Computed values

DFT (r2SCAN) run on hexagonal AlZr6Sb2 (P-62m, no. 189) finished: absorption of a small sphere in water (400 to 700 nm) = 15 μm²/μm³, absorption of a small sphere in water (700 to 1350 nm) = 3.8 μm²/μm³
DFT (r2SCAN) run on tetragonal Ir2Ta5Ti (P-4m2, no. 115) finished: absorption of a small sphere in water (400 to 700 nm) = 9.2 μm²/μm³, absorption of a small sphere in water (700 to 1350 nm) = 3.2 μm²/μm³
DFT (r2SCAN) run on Y3Zn9Si2 (Immm) finished: absorption of a small sphere in water (400 to 700 nm) = 13 μm²/μm³, absorption of a small sphere in water (700 to 1350 nm) = 5.1 μm²/μm³
DFT (r2SCAN) run on Ti4RhIn3 (P4/mmm) finished: absorption of a small sphere in water (400 to 700 nm) = 14 μm²/μm³, absorption of a small sphere in water (700 to 1350 nm) = 4.8 μm²/μm³
DFT (r2SCAN) run on tetragonal Ir3NiY2P4 (P-4m2, no. 115) finished: absorption of a small sphere in water (400 to 700 nm) = 16 μm²/μm³, absorption of a small sphere in water (700 to 1350 nm) = 8.1 μm²/μm³
DFT (r2SCAN) run on tetragonal IrNi2YB (P4/mmm, no. 123) finished: absorption of a small sphere in water (400 to 700 nm) = 15 μm²/μm³, absorption of a small sphere in water (700 to 1350 nm) = 5.6 μm²/μm³
DFT (r2SCAN) run on tetragonal ZnAg3 (P4/mmm, no. 123) finished: absorption of a small sphere in water (400 to 700 nm) = 31 μm²/μm³, absorption of a small sphere in water (700 to 1350 nm) = 0.89 μm²/μm³
r2SCAN+rVV10 run on orthorhombic HfTe5 (Cmcm, no. 63) finished: absorption of a small sphere in water (400 to 700 nm) = 17 μm²/μm³, absorption of a small sphere in water (700 to 1350 nm) = 3.5 μm²/μm³